rock-salt MgSe [Fm-3m, cubic] (carriers: holes) was studied in PBEsol, with HSE06's band energies, where its hole mobility from full matrix elements, along the best axis equals 28 cm²/(V s), its weighted hole mobility, the mobility times the density-of-states mass to the power 3/2 equals 50 cm²/(V s), its size of the Seebeck coefficient with 10¹⁸ holes per cm³, by that model equals 490 μV/K, its acoustic phonons' share of the holes' resistance, to the nearest 5% equals 10 % and its holes' density-of-states mass on HSE06's bands equals 1.48 mₑ.